Calculations on ZnBe4S5 (space group I-4) (temperature: 900, bands: hse06, carriers: holes, doping: 19) with AMSET (r²SCAN's bands fitted to HSE06's, with spin-orbit coupling) yield a polar optical phonon (POP) fraction of intrinsic hole scattering at 900 K of 88 %, a polar optical phonon scattering rate of holes in the pure crystal at 900 K of 232.6 per ps, a p-type conductivity at p = 10¹⁹ cm⁻³ and 900 K (AMSET) of 13 S/cm and an AMSET-predicted Seebeck coefficient α at nh = 10¹⁹ cm⁻³ and T = 900 K of 540 μV K⁻¹.